RbOs2O6 (Fd-3m); r2SCAN+rVV10; formation energy: -1.36 eV per atom
Zr6SnBAs (P-6); r2SCAN; volume: 19.8 Å³ per atom
Sc2InC MAX phase; r2SCAN; volume: 18.6 Å³ per atom
BaNiSb2 (Pmma); r2SCAN; volume: 31.4 Å³ per atom